Simulation summary

Q: What does r²SCAN give for an O atom (bonded to 1 Ga and 2 Zn; 3.71 Å from the defect) at an O vacancy holding one H (charge -1; as H on metal; the missing O was bonded to 2 Ga and 1 Zn; nearest metals Ga at 1.6 Å, Zn at 1.6 Å, Ga at 1.9 Å, Zn at 3.6 Å and Ga at 3.8 Å) in amorphous form of InGaZnO₄ (remark: not checked against measurements; a learned potential made the glass; metals trap two of the electrons, and in HSE06 such forms are almost never as stable as charge +1; includes a lasting rearrangement of the glass; without the cell's charged background, about 0.2 eV higher per unit of positive charge; with the core hole its sign may differ)?
A: The initial-state O 1s binding-energy shift (relative to its element's mean in the defect-free film) is -0.34 eV and the initial-state O 1s binding-energy shift (relative to the same atom without the defect) is -0.01 eV.